Calculated properties

1. W2RhZn in Pmmn: r2SCAN volume per atom 14.7 Å3/atom
2. trigonal RhGe4 in P3121: r2SCAN volume per atom 17.5 Å3/atom
3. tetragonal NbGe3 in P4/mmm: r2SCAN volume per atom 18.8 Å3/atom
4. orthorhombic Gd2Ni2O5 in Pna21: r2SCAN+U volume per atom 13.3 Å3/atom
5. monoclinic PdTi2O6 in P21/c, treated as non-magnetic: r2SCAN volume per atom 10.4 Å3/atom
6. cubic Na3In2 in I213: r2SCAN volume per atom 33.2 Å3/atom
7. Sn2(PO4)F in P-1: r2SCAN+rVV10 volume per atom 15.9 Å3/atom
8. tetragonal ordered CaSn0.5Si0.5Te3 in I-42m: r2SCAN volume per atom 34.7 Å3/atom
9. orthorhombic Ba11Ir3O18(O2)2 in C2221: r2SCAN volume per atom 16.5 Å3/atom
10. monoclinic MgMoF8 in P2/c: r2SCAN+rVV10 volume per atom 12.8 Å3/atom
11. monoclinic BiGaZrO5 in P21/c: r2SCAN+rVV10 volume per atom 12.7 Å3/atom
12. triclinic HfSnMoTe6 in P1: r2SCAN+rVV10 volume per atom 29.4 Å3/atom
13. orthorhombic Ti7Ge in Pma2: r2SCAN volume per atom 16.9 Å3/atom
14. orthorhombic CsEu2F7 in Cmmm: r2SCAN+rVV10 volume per atom 18.6 Å3/atom
15. monoclinic AuSbO2 in Cc: r2SCAN+rVV10 volume per atom 14.1 Å3/atom
16. monoclinic Mg3Mn2N4 in P2/m: r2SCAN volume per atom 11.3 Å3/atom